Simulation summary

## non-crystalline In–Ga–Zn oxide with [In]:[Ga]:[Zn] = 2:1:3, H atom (neighbours Zn at 1.74 Å (which has 2 O), Zn at 1.79 Å (3 O), Zn at 2.09 Å (4 O), Zn at 2.17 Å (4 O); nearest O at 2.51 and 2.59 Å) at an O vacancy holding one H (charge -1; as H on metal; the missing O was bonded to 1 In and 2 Zn; nearest metals Zn at 1.2 Å, In at 1.8 Å, Zn at 2.0 Å, Zn at 3.2 Å and Zn at 3.3 Å)
LAK on r²SCAN geometries results
remark: such values missed their lab check, which had only other elements; a learned potential made the glass; it may ionize in a larger cell; metals trap two of the electrons, and in HSE06 such forms are almost never as stable as charge +1
C_Q (e²qQ/h) of ²H: -0.036 MHz
electric-field-gradient (EFG) asymmetry η: 0.60

## a-Ga-Zn-O (cation ratio Ga:Zn = 1:5), H atom (neighbours Zn at 1.64 Å (which has 3 O), Zn at 1.79 Å (3 O); nearest O at 2.49 and 2.67 Å) at an O vacancy holding one H (charge +1; as H on metal; the missing O was bonded to 5 Zn; nearest metals Zn at 1.9 Å, Zn at 2.3 Å, Zn at 2.3 Å, Zn at 2.4 Å and Zn at 2.7 Å)
HSE06 on r²SCAN geometries results
remark: such values missed their lab check, which had only other elements; a learned potential made the glass
C_Q (e²qQ/h) of ²H: 0.053 MHz
electric-field-gradient (EFG) asymmetry η: 0.56

## non-crystalline In–Ga–Zn oxide with [In]:[Ga]:[Zn] = 3:2:1, H atom (of a hydroxyl; nearest O at 1.028 and 1.46 Å; its O has Ga at 1.87 Å (which has 4 O), In at 2.18 Å (6 O)) at interstitial H (charge +1; as a hydroxyl; nearest metals Ga at 2.3 Å, Zn at 2.5 Å, Ga at 2.7 Å, In at 2.7 Å and Ga at 3.0 Å)
LAK on r²SCAN geometries results
remark: such values missed their lab check, which had only other elements; a learned potential made the glass
C_Q (e²qQ/h) of ²H: 0.131 MHz
electric-field-gradient (EFG) asymmetry η: 0.16

## a-Ga-Zn-O (cation ratio Ga:Zn = 1:2), H atom (neighbours Zn at 1.60 Å (which has 3 O), Zn at 1.76 Å (4 O); nearest O at 2.47 and 2.49 Å) at an O vacancy holding one H (charge -1; as H on metal; the missing O was bonded to 1 Ga and 2 Zn; nearest metals Zn at 1.3 Å, Zn at 2.0 Å, Ga at 2.7 Å, Ga at 3.2 Å and Ga at 3.4 Å)
r2SCAN meta-GGA results
remark: such values missed their lab check, which had only other elements; a learned potential made the glass; metals trap two of the electrons, and in HSE06 such forms are almost never as stable as charge +1
C_Q (e²qQ/h) of ²H: 0.051 MHz
electric-field-gradient (EFG) asymmetry η: 0.86

## non-crystalline In–Ga–Zn oxide with [In]:[Ga]:[Zn] = 1:3:6, H atom (neighbours Ga at 1.54 Å (which has 3 O), Zn at 2.20 Å (4 O); nearest O at 2.43 and 2.56 Å) at an O vacancy holding one H (charge -1; as H on metal; the missing O was bonded to 2 Ga and 1 Zn; nearest metals Ga at 1.7 Å, Zn at 1.9 Å, Ga at 2.5 Å, Zn at 3.2 Å and Ga at 3.3 Å)
HSE06 on r²SCAN geometries results
remark: such values missed their lab check, which had only other elements; a learned potential made the glass; it may ionize in a larger cell; metals trap two of the electrons, and in HSE06 such forms are almost never as stable as charge +1
C_Q (e²qQ/h) of ²H: 0.081 MHz
electric-field-gradient (EFG) asymmetry η: 0.08

## amorphous Ga-Zn oxide (Ga:Zn = 2:1), H atom (neighbours Ga at 1.55 Å (which has 3 O); nearest O at 2.68 and 2.72 Å) at interstitial H (charge -1; as H on metal; nearest metals Ga at 1.6 Å, Ga at 3.3 Å, Ga at 3.4 Å, Ga at 3.5 Å and Ga at 3.5 Å)
r2SCAN meta-GGA results
remark: such values missed their lab check, which had only other elements; a learned potential made the glass; usually not the lowest form at this charge
C_Q (e²qQ/h) of ²H: 0.076 MHz
electric-field-gradient (EFG) asymmetry η: 0.01

## amorphous InGaZnO4 cooled from the melt at 270 K/ps, H atom (neighbours Zn at 1.70 Å (which has 3 O), Zn at 1.73 Å (3 O), Zn at 2.21 Å (4 O); nearest O at 2.60 and 2.62 Å) at an O vacancy holding one H (charge -1; as H on metal; the missing O was bonded to 1 In, 1 Ga and 2 Zn; nearest metals Ga at 1.7 Å, Zn at 1.9 Å, In at 2.1 Å, Zn at 2.2 Å and Zn at 3.4 Å)
HSE06 on r²SCAN geometries results
remark: such values missed their lab check, which had only other elements; a learned potential made the glass; metals trap two of the electrons, and in HSE06 such forms are almost never as stable as charge +1
C_Q (e²qQ/h) of ²H: 0.065 MHz
electric-field-gradient (EFG) asymmetry η: 0.06

## a-Ga-Zn-O (cation ratio Ga:Zn = 5:1), H atom (neighbours Zn at 1.64 Å (which has 3 O), Ga at 1.76 Å (4 O); nearest O at 2.29 and 2.39 Å) at an O vacancy with one H 2.2 Å away (charge -1; as H on metal; the missing O was bonded to 2 Ga and 1 Zn; the metals nearest to the vacant site are Ga at 1.4 Å, Ga at 1.6 Å, Zn at 2.4 Å, Ga at 2.7 Å and Zn at 3.1 Å)
r2SCAN meta-GGA results
remark: such values missed their lab check, which had only other elements; a learned potential made the glass; metals trap two of the electrons
C_Q (e²qQ/h) of ²H: 0.083 MHz
electric-field-gradient (EFG) asymmetry η: 0.13

## amorphous Ga-Zn oxide (Ga:Zn = 1:1), H atom (neighbours Ga at 1.59 Å (which has 3 O), Zn at 2.18 Å (3 O); nearest O at 2.81 and 2.85 Å) at an O vacancy holding one H (charge -1; as H on metal; the missing O was bonded to 2 Ga and 1 Zn; nearest metals Ga at 1.9 Å, Zn at 2.1 Å, Ga at 2.6 Å, Zn at 3.0 Å and Zn at 3.1 Å)
LAK on r²SCAN geometries results
remark: such values missed their lab check, which had only other elements; a learned potential made the glass; metals trap two of the electrons
C_Q (e²qQ/h) of ²H: 0.073 MHz
electric-field-gradient (EFG) asymmetry η: 0.08

## a-In-Ga-O (cation ratio In:Ga = 1:5), H atom (of a hydroxyl; nearest O at 0.965 and 2.26 Å; its O has Ga at 1.95 Å (which has 5 O), Ga at 2.18 Å (5 O)) at interstitial H (charge -1; as a hydroxyl; nearest metals Ga at 2.6 Å, Ga at 2.7 Å, Ga at 2.8 Å, Ga at 2.9 Å and Ga at 3.0 Å)
HSE06 on r²SCAN geometries results
remark: such values missed their lab check, which had only other elements; a learned potential made the glass; metals trap two of the electrons, and in HSE06 such forms are almost never as stable as charge +1; includes a lasting rearrangement of the glass
C_Q (e²qQ/h) of ²H: 0.298 MHz
electric-field-gradient (EFG) asymmetry η: 0.03

## amorphous In-Ga-Zn oxide (In:Ga:Zn = 5:1:6), H atom (of a hydroxyl; nearest O at 0.976 and 2.04 Å; its O has Zn at 1.94 Å (which has 4 O), In at 2.14 Å (5 O)) at interstitial H (charge -1; as a hydroxyl; nearest metals Zn at 2.3 Å, In at 2.5 Å, Ga at 2.8 Å, In at 3.0 Å and Zn at 3.2 Å)
LAK on r²SCAN geometries results
remark: such values missed their lab check, which had only other elements; a learned potential made the glass; it may ionize in a larger cell; metals trap two of the electrons, and in HSE06 such forms are almost never as stable as charge +1; includes a lasting rearrangement of the glass
C_Q (e²qQ/h) of ²H: 0.263 MHz
electric-field-gradient (EFG) asymmetry η: 0.08

## amorphous In-Ga-Zn oxide (In:Ga:Zn = 2:3:1), H atom (of a hydroxyl; nearest O at 0.972 and 1.97 Å; its O has Ga at 2.05 Å (which has 6 O), Ga at 2.12 Å (5 O), In at 2.25 Å (5 O)) at an O vacancy holding two H (charge +2; as one H on metal and a hydroxyl; the missing O was bonded to 2 In and 2 Ga; nearest metals Ga at 1.9 Å, Ga at 2.4 Å, In at 2.5 Å, In at 3.0 Å and In at 3.4 Å)
r2SCAN meta-GGA results
remark: such values missed their lab check, which had only other elements; a learned potential made the glass
C_Q (e²qQ/h) of ²H: 0.270 MHz
electric-field-gradient (EFG) asymmetry η: 0.04